When Na4SiGeO6 (Cm) is calculated with MACE-MPA-0 (machine-learned potential), the V/N is 13.9 Å3/atom.